First-principles data

Ag4Y3SbO4S4 (I4mm), on the lattice of Ag4Bi3SbO4S4 | r2SCAN meta-GGA | mean electron mass 0.55 m_e